r²SCAN+rVV10 gives the (103) surface of Sc2TiN (space group Immm) a workfunction of 3.24 eV.

the study of a defect (r²SCAN, along one configuration coordinate) predicts that Tl$_{\mathrm{Mg}}$ in PdF2-type magnesium fluoride has a full width at half maximum of the defect emission at 300 K of 0.84 eV and a Huang–Rhys parameter S of the defect center of 33.8.

r²SCAN+rVV10 predicts that rhombohedral SnAg$_{3}$Mg (space group R$\bar{3}$m, No. 166) has a ΔH$_{f}$ of -0.05 eV/atom.

r²SCAN+rVV10 gives rhombohedral ScY$_{3}$O$_{6}$ (space group R$\bar{3}$, No. 148) a net magnetization of 0.00 μB per atom.